LiVMoF$_{6}$ (space group P4$_{2}$nm)
functional: r2SCAN+rVV10
density: 4.35 g/cm³
energy above competing phases: 56 meV/atom
cohesive energy: 4.89 eV/atom